Simulation summary

LaScPtFeZn4 [Amm2] / r2SCAN / ΔH_f -0.4 eV/atom
Fe2Al9 [P2_1/c, monoclinic] / HSE06 / N(E) within ~0.4 eV of E_F 0.307 states/eV per atom